DFT results

Within r²SCAN, a (110)-oriented InSb surface (film 13.8 angstroms in thickness) (remark: doubtful: it includes the strain energy of another functional's geometry) is found to have an E$_{surf}$ of 0.44 J/m^2. a (10-10)-oriented wurtzite MgTe surface (P6$_{3}$mc) (film 15.8 angstroms in thickness) was studied in PET-MAD-S 1.6 (machine-learned potential), where its E$_{surf}$ equals 0.34 J/m^2. Within GGA-PBE, a (100)-oriented Zn$_{3}$Mg$_{2}$O$_{5}$ surface (C2/m) (film 10.2 angstroms in thickness) is found to have an E$_{surf}$ of 0.95 J/m^2. Within GGA-PBEsol, the (11-20) surface of VTaC2 (R-3m) (9.2 Å film) (remark: doubtful: it includes the strain energy of another functional's geometry) is found to have an E$_{surf}$ of 3.48 J/m^2. The (100) surface of Ga2SeS (Pmn21) (3.7 Å film) was studied in GGA-PBEsol, where its E$_{surf}$ equals 0.27 J/m^2. Within optB88-vdW, a (100)-oriented MoGeSi surface (I4mm) (film 8.2 angstroms in thickness) (remark: doubtful: it includes the strain energy of another functional's geometry) is found to have an E$_{surf}$ of 2.23 J/m^2. a (11-20)-oriented ZnGeN$_{2}$ surface (R3m) (film 6.4 angstroms in thickness) was studied in LDA (remark: doubtful: it includes the strain energy of another functional's geometry), where its E$_{surf}$ equals 1.53 J/m^2. a (001)-oriented B20 RuSi surface (film 21.3 angstroms in thickness) was studied in GGA-PBE, where its E$_{surf}$ equals 2.10 J/m^2. a (10-10)-oriented ZnO surface (film 8.4 angstroms in thickness) was studied in LDA, where its E$_{surf}$ equals 1.41 J/m^2. Within GGA-PBEsol, a (010)-oriented YLu$_{2}$N$_{3}$ surface (Immm) (film 4.8 angstroms in thickness) (remark: doubtful: it includes the strain energy of another functional's geometry) is found to have an E$_{surf}$ of 1.34 J/m^2. Within PET-MAD-S 1.6 (machine-learned potential), a (100)-oriented γ-CuTi surface (film 7.8 angstroms in thickness) is found to have an E$_{surf}$ of 2.35 J/m^2. a (110)-oriented GaAs surface (film 6.1 angstroms in thickness) was studied in GGA-PBE, where its E$_{surf}$ equals 0.60 J/m^2. In the lab, it shows a surface energy of 0.76 J/m² (single crystal, (110) face, double cantilever beam). a (110)-oriented AlCuCo surface (F-43m) (film 5.8 angstroms in thickness) was studied in GGA-PBEsol (remark: doubtful), where its E$_{surf}$ equals 1.52 J/m^2. Within MACE-MPA-0 (machine-learned potential), the (110) surface of rutile ZnF2 (P42/mnm) (13.3 Å film) is found to have an E$_{surf}$ of 0.39 J/m^2. Within MACE-MPA-0 (machine-learned potential), a (100)-oriented RuTiO$_{4}$ surface (P-42$_{1}$m) (film 4.7 angstroms in thickness) is found to have an E$_{surf}$ of 0.92 J/m^2. a (0001)-oriented hcp Gd surface (P6$_{3}$/mmc) (film 8.5 angstroms in thickness) was studied in GGA-PBE (remark: doubtful: it includes the strain energy of another functional's geometry), where its E$_{surf}$ equals 0.90 J/m^2.